Calculated properties

| Formula | Symmetry | System | Method | Remark | Result |
|---|---|---|---|---|---|
| TiNb7Al4C4 | P3m1, #156 | - | hybrid DFT (HSE06) | - | elastic constant C33 312.4 GPa; elastic constant C44 146.3 GPa; Poisson's ratio (Hill average) 0.218 |
| HfNb2Ti3C6 | C2/m, #12 | neutral C-site vacancy (VC) (site 2 of 2), 36-atom cell | DFT (r2SCAN) | - | mean outward shift of the defect site's first shell of neighbours 0.098 Å; largest shift of a host atom 0.113 Å |
| CuSiO3 (copper(II) metasilicate) | P21/m, #11 | - | r²SCAN+rVV10 | not the ground state | lattice constant a 2.835 Å; lattice constant b 8.548 Å; lattice constant c 4.609 Å |
| YCuZn | P-62m, #189 | - | PET-MAD-S 1.6 (machine-learned potential) | - | bulk modulus 75 GPa |
| Cd7ZnSeTe7 | Cm, #8 | Sb atom occupying a Te lattice site (SbTe) (site 3 of 7), 1 in 21 | PET-OMat-S (machine-learned potential) | - | substitution energy 1.4 eV |
| ZnMo2O7 | P21, #4 | W atom occupying a Mo lattice site (WMo) (site 1 of 2), 12.5% W | hybrid DFT (HSE06) | doubtful: differences from other cells or methods may come from unequal k-meshes, smearings or other settings | calculated widest gap near the Fermi level 5.435 eV; calculated gap between filled and empty levels 5.435 eV |
| InPS | P21/m, #11 | - | hybrid DFT (HSE06) | - | calculated band gap 0.0 eV |
| LaVN2(10-10) | P3121, #152 | 16.0 Å film | HSE12s | - | calculated band gap 0.0 eV |